Calculated properties

According to revTPSS, trigonal TaWCN (P3m1) (remark: doubtful: it includes the strain energy of another functional's geometry) has a formation enthalpy of -0.4 eV/atom.
At the r2SCAN+rVV10 level, orthorhombic CSe₂ (Cmce) shows a formation enthalpy of 0.7 eV/atom.
At the HSE06 level, tetragonal LuBiAl₂O₆ (P4/mmm) (remark: doubtful: it includes the strain energy of another functional's geometry) shows a formation enthalpy of -2.6 eV/atom.
At the TM level, orthorhombic In₇P₃As₃Sb (Imm2) (remark: doubtful: it includes the strain energy of another functional's geometry) shows a formation enthalpy of -0.1 eV/atom.
At the PBEsol level, CuZrF6 (P2/c) shows a formation enthalpy of -2.8 eV/atom.
According to SCAN, rhombohedral Mg₂AgO₆Cl (R3) (remark: doubtful: it includes the strain energy of another functional's geometry) has a formation enthalpy of -0.9 eV/atom.
According to PBEsol, Co3RuNi4Si4 (Cm) has a formation enthalpy of -0.5 eV/atom.
At the PET-OMAD-S (machine-learned potential) level, trigonal SrCaCu₂As₂ (P3̄m1) shows a formation enthalpy of -0.8 eV/atom.